First-principles data

| compound | system | theory | remark | result |
|---|---|---|---|---|
| N on O's site with added F near the interface of amorphous SiO2 on amorphous InGaZnO4 (model 2) | 1.5 Å into the a-InGaZnO4 from interface 1 | r2SCAN meta-GGA | one site in one model; one charge is only metastable; the glass itself may hold the carrier; the same calculation in HSE06 missed its lab check | (-1/-2) charge transition level above the VBM of amorphous InGaZnO4 2.33 eV |
| N replacing O near the interface of an amorphous Al2O3 layer on amorphous InGaZnO4 | 2.5 Å into the a-InGaZnO4 from interface 1 | TASK | one site in one model; includes a wider rearrangement of the stack; the same calculation in HSE06 missed its lab check | (+5/-1) charge transition level above the VBM of amorphous InGaZnO4 1.13 eV |
| Si on Hf's site near the interface of amorphous HfO2 on amorphous InGaZnO4 | 2.6 Å into the amorphous HfO2 from interface 1 | HSE06 hybrid DFT | one site in one model; includes a wider rearrangement of the stack; involves a charge at which the stack's own anions bond to each other; this method missed its lab check | (+2/0) charge transition level above the VBM of amorphous InGaZnO4 1.92 eV |